Calculated properties

C14H10ClNO2 (Cc) | r2SCAN+rVV10 | energy spacing of the two uppermost valence bands: 0.00 eV
WTeSe (P-3m1) | r2SCAN+rVV10 | energy spacing of the two uppermost valence bands: 0.13 eV
Br<sub>6</sub>Ga<sub>2</sub>Hf (P-31m) | r2SCAN+rVV10 | energy spacing of the two uppermost valence bands: 0.83 eV
Bi<sub>2</sub>MgO<sub>6</sub>Sn (R3) | r2SCAN | energy spacing of the two uppermost valence bands: 0.14 eV
LuBi(BO3)2 (R-3) | r2SCAN | energy spacing of the two uppermost valence bands: 0.68 eV
Bi<sub>2</sub>O<sub>9</sub>Si<sub>3</sub> (P6<sub>3</sub>/m) | r2SCAN | energy spacing of the two uppermost valence bands: 0.27 eV
Ba<sub>3</sub>O<sub>9</sub>Sb<sub>2</sub>Sr (P-3m1) | r2SCAN | energy spacing of the two uppermost valence bands: 0.00 eV
O<sub>2</sub>TbTeY (P2<sub>1</sub>/m) | r2SCAN | energy spacing of the two uppermost valence bands: 0.22 eV
2H-AgInO<sub>2</sub> (P6<sub>3</sub>/mmc) | r2SCAN | energy spacing of the two uppermost valence bands: 0.00 eV
Ag<sub>2</sub>BiCs<sub>4</sub>Sb (Amm2) | r2SCAN+rVV10 | energy spacing of the two uppermost valence bands: 0.15 eV
alpha-Cl<sub>2</sub>Pd | r2SCAN+rVV10 | energy spacing of the two uppermost valence bands: 0.00 eV
Ba<sub>2</sub>BiO<sub>5</sub>Sc (Cmc2<sub>1</sub>) | r2SCAN | energy spacing of the two uppermost valence bands: 0.00 eV